Calculated properties

We ran DFT (PBEsol) on the Au_Co defect in L12 TiCo3 (#221) (1 out of 24) (remark: doubtful) and found that its substitution energy is 0.06 eV. We ran DFT (r2SCAN) on the Ta_Te defect (3-fold site) in digallium pentatelluride (Ga2Te5) (#87) (1 out of 20) and found that its substitution energy is 3.55 eV. We ran DFT (r2SCAN) on the Si_As defect (site 1 of 3) in In8N3As5 (#25) (1 out of 10) and found that its substitution energy is 1.67 eV. When Cl substituting for B in AlB2-type YB2 (P6/mmm) (1 in 16) is calculated with hybrid DFT (HSE06) (remark: doubtful: it includes the strain energy of another functional's geometry), the substitution energy is 1.02 eV. We ran DFT (r2SCAN) on the Cr_Cu defect in L11 PtCu (#166) (1 out of 16) and found that its substitution energy is -0.17 eV. We ran DFT (r2SCAN) on the Mn_Mo defect (15-fold site) in Mo4Ni3 (#65) (1 out of 16) and found that its substitution energy is -0.32 eV. We ran DFT (r2SCAN) on the Ge_O defect (site 1 of 4) in Ba2ZnO3 (#15) (1 out of 12) and found that its substitution energy is 6.13 eV. We ran rMS-RPBEl on the S_C defect (next to 6 Ti) in HfTi4C2N3 (#160) (1 out of 8) (remark: doubtful: it includes the strain energy of another functional's geometry) and found that its substitution energy is 0.73 eV. When the Si_Al defect in BaAl (#166) (1 out of 14) is calculated with r2SCAN+SOC, the substitution energy is -0.52 eV. We ran r2SCAN+SOC on Al substituting for In in Ni3InN (Pm-3m) (1 in 8) and found that its substitution energy is -0.62 eV. When Mo substituting for Sn in fluorite-type PtSn2 (Fm-3m) (1 in 16) is calculated with DFT (r2SCAN) (remark: doubtful), the substitution energy is 1.52 eV. We ran vdW-DF3-opt1 on the Sn_P defect in SrIn2P2 (#166) (1 out of 14) (remark: doubtful: it includes the strain energy of another functional's geometry) and found that its substitution energy is 1.38 eV. When Na substituting for Ag (site 1 of 3) in Ag2SnSe3 (Fdd2) (1 in 8) is calculated with DFT (PBEsol), the substitution energy is -1.54 eV. We ran SCAN+rVV10 on the Sr_Ca defect in brownmillerite dicalcium aluminate (1 out of 8) (remark: doubtful: it includes the strain energy of another functional's geometry) and found that its substitution energy is 0.55 eV. When the Cu_Co defect in CoAgAl2 (#119) (1 out of 9) is calculated with PET-OMat-S (machine-learned potential), the substitution energy is 0.26 eV. We ran DFT (PBEsol) on the Hg_Zn defect (next to 3 S and 1 Te) in Zn4SSeTe2 (#160) (1 out of 16) and found that its substitution energy is 0.70 eV. When the S_Ge defect in zinc-blende Si0.5Ge0.5 (#216) (1 out of 27) is calculated with DFT (PBEsol) (remark: doubtful), the substitution energy is 0.99 eV. When the Ni_Al defect (next to 10 Al) in LaMnAl11 (#2) (1 out of 22) is calculated with PET-OMat-S (machine-learned potential), the substitution energy is -1.47 eV. We ran rMS-RPBEl on the Cd_Mn defect in MnAl6 (#63) (1 out of 6) (remark: doubtful: it includes the strain energy of another functional's geometry) and found that its substitution energy is 2.82 eV. When the Zn_Tl defect in PbTl2OsO6 (#148) (1 out of 6) is calculated with MACE-MPA-0 (machine-learned potential), the substitution energy is -0.53 eV. We ran PET-OMat-S (machine-learned potential) on the I_Te defect in Sc7Te (#63) (1 out of 4) and found that its substitution energy is 1.12 eV. When the Sn_Zn defect in wurtzite-stannite copper zinc silicon sulfide (1 out of 4) is calculated with DFT (PBEsol), the substitution energy is 1.58 eV. When the Bi_Sb defect in Pd5Cu2Sb (#69) (1 out of 4) is calculated with PET-OMAD-S (machine-learned potential), the substitution energy is 0.82 eV. We ran WC on the Ga_Zn defect in CaCu2Zn2 (#139) (1 out of 10) (remark: doubtful: it includes the strain energy of another functional's geometry) and found that its substitution energy is -0.38 eV.